crystal & symmetry & method & result \\
\hline
intermetallic Ti₄Zn₅ & I4/mmm & DFT (r2SCAN) & average QTAIM charge of Ti 0.75 e; average QTAIM charge of Zn -0.60 e \\
GeSeTe & P1 & r2SCAN+rVV10 & average QTAIM charge of Ge 0.68 e; average QTAIM charge of Te -0.15 e; average QTAIM charge of Se -0.53 e \\
lanthanum bismuth telluride La₃BiTe₆ & Cmc2₁ & r2SCAN+rVV10 & average QTAIM charge of La 1.73 e; average QTAIM charge of Bi 0.76 e; average QTAIM charge of Te -0.99 e \\
intermetallic Sr₄IrAu & P4/mmm & DFT (r2SCAN) & average QTAIM charge of Sr 1.18 e; average QTAIM charge of Ir -2.66 e; average QTAIM charge of Au -2.07 e \\
intermetallic Ba₂Sr₅Au₄ & C2/m & DFT (r2SCAN) & average QTAIM charge of Ba 0.99 e; average QTAIM charge of Sr 1.19 e; average QTAIM charge of Au -1.98 e \\
platinum antimonide Pt₂Sb & Aea2 & DFT (r2SCAN) & average QTAIM charge of Pt -0.47 e; average QTAIM charge of Sb 0.93 e \\
intermetallic HfZrFeIr & F4̄3m & DFT (r2SCAN) & average QTAIM charge of Hf 1.53 e; average QTAIM charge of Zr 1.56 e; average QTAIM charge of Fe -0.72 e; average QTAIM charge of Ir -2.36 e \\
calcium iridium copper germanide Ca₂IrCu₃Ge₄ & P4̄m2 & DFT (r2SCAN) & average QTAIM charge of Ca 1.42 e; average QTAIM charge of Ir -1.06 e; average QTAIM charge of Cu -0.24 e; average QTAIM charge of Ge -0.26 e \\
gadolinium vanadium oxide GdVO₄ & P4/nbm & DFT (r2SCAN) & average QTAIM charge of Gd 2.25 e; average QTAIM charge of V 2.30 e; average QTAIM charge of O -1.14 e \\
chromium aluminum carbide Cr₂AlC & R3m & DFT (r2SCAN) & average QTAIM charge of Cr 0.58 e; average QTAIM charge of Al 0.37 e; average QTAIM charge of C -1.53 e \\
Cu3Fe4V6O24 & P-1 & r2SCAN+U & average QTAIM charge of Cu 1.31 e; average QTAIM charge of Fe 2.00 e; average QTAIM charge of V 2.31 e; average QTAIM charge of O -1.07 e \\
intermetallic Zr₄CuGa & P4/mcc & DFT (r2SCAN) & average QTAIM charge of Zr 0.72 e; average QTAIM charge of Cu -1.39 e; average QTAIM charge of Ga -1.49 e \\
intermetallic Pr₅Sn₄ & Pnma & DFT (r2SCAN) & average QTAIM charge of Pr 1.36 e; average QTAIM charge of Sn -1.70 e \\
intermetallic Hf₂V₂Rh & I4/mmm & DFT (r2SCAN) & average QTAIM charge of Hf 1.04 e; average QTAIM charge of V -0.17 e; average QTAIM charge of Rh -1.75 e \\
CeMoBO6 & P21/c & r2SCAN+U & average QTAIM charge of Ce 2.30 e; average QTAIM charge of Mo 2.81 e; average QTAIM charge of B 2.43 e; average QTAIM charge of O -1.26 e \\
thallium bismuth indium chloride Tl₂BiInCl₆ & R3 & r2SCAN+rVV10 & average QTAIM charge of Tl 0.76 e; average QTAIM charge of Bi 1.73 e; average QTAIM charge of In 0.82 e; average QTAIM charge of Cl -0.68 e \\
Mg2Rh3Al5 & C2/c & DFT (r2SCAN) & average QTAIM charge of Mg 1.57 e; average QTAIM charge of Rh -3.30 e; average QTAIM charge of Al 1.35 e \\
calcium iridium platinum germanide Ca₂IrPt₃Ge₄ & P4̄m2 & DFT (r2SCAN) & average QTAIM charge of Ca 1.45 e; average QTAIM charge of Ir -0.77 e; average QTAIM charge of Pt -1.16 e; average QTAIM charge of Ge 0.34 e \\
InTiVBr6 & C2 & r2SCAN+U+rVV10 & average QTAIM charge of In 0.79 e; average QTAIM charge of Ti 1.79 e; average QTAIM charge of V 1.36 e; average QTAIM charge of Br -0.66 e \\
V4GeC2As & P-6m2 & DFT (r2SCAN) & average QTAIM charge of V 1.32 e; average QTAIM charge of Ge -0.78 e; average QTAIM charge of C -1.78 e; average QTAIM charge of As -0.93 e \\
ClF₆K₂ & C2/m & DFT (r2SCAN) & average QTAIM charge of K 0.91 e; average QTAIM charge of Cl 1.48 e; average QTAIM charge of F -0.55 e \\
yttrium indium oxide YInO₃ & R3̄c & DFT (r2SCAN) & average QTAIM charge of Y 2.23 e; average QTAIM charge of In 1.96 e; average QTAIM charge of O -1.40 e \\
cesium cerium silver selenide Cs₂CeAg₂Se₄ & C2/m & r2SCAN+rVV10 & average QTAIM charge of Cs 0.77 e; average QTAIM charge of Ag 0.23 e; average QTAIM charge of Ce 1.85 e; average QTAIM charge of Se -0.96 e \\
gold molybdenum selenide AuMo₆Se₆ & C2/m & r2SCAN+rVV10 & average QTAIM charge of Au 0.02 e; average QTAIM charge of Mo 0.66 e; average QTAIM charge of Se -0.67 e \\
sodium palladium oxide Na₂Pd₃O₄ & Immm & DFT (r2SCAN) & average QTAIM charge of Na 0.86 e; average QTAIM charge of Pd 0.79 e; average QTAIM charge of O -1.02 e \\
SrRhCu & C2/m & DFT (r2SCAN) & average QTAIM charge of Sr 1.32 e; average QTAIM charge of Rh -1.01 e; average QTAIM charge of Cu -0.31 e \\
intermetallic La₂Zn₂Sn₃ & Cmcm & DFT (r2SCAN) & average QTAIM charge of La 1.39 e; average QTAIM charge of Zn -0.16 e; average QTAIM charge of Sn -0.82 e \\
C₃H₉F₅OSiTe & P2₁/c & r2SCAN+rVV10 & average QTAIM charge of H 0.05 e; average QTAIM charge of Si 3.02 e; average QTAIM charge of C -0.83 e; average QTAIM charge of O -1.36 e; average QTAIM charge of Te 3.80 e; average QTAIM charge of F -0.67 e \\
BH₃NaO₁₀P₂V & C2/c & r2SCAN+U & average QTAIM charge of Na 0.91 e; average QTAIM charge of V 2.06 e; average QTAIM charge of H 0.64 e; average QTAIM charge of B 2.46 e; average QTAIM charge of P 3.89 e; average QTAIM charge of O -1.51 e \\
intermetallic Ba₂LaZn₆ & P6/mmm & DFT (r2SCAN) & average QTAIM charge of Ba 1.15 e; average QTAIM charge of La 1.37 e; average QTAIM charge of Zn -0.61 e \\
calcium nickel silicide Ca₂Ni₁₂Si₇ & P6̄ & DFT (r2SCAN) & average QTAIM charge of Ca 1.35 e; average QTAIM charge of Ni -0.37 e; average QTAIM charge of Si 0.25 e \\
CuLuPbSSe₂ & Cmcm & DFT (r2SCAN) & average QTAIM charge of Pb 1.11 e; average QTAIM charge of Lu 1.91 e; average QTAIM charge of Cu 0.36 e; average QTAIM charge of Se -1.09 e; average QTAIM charge of S -1.19 e \\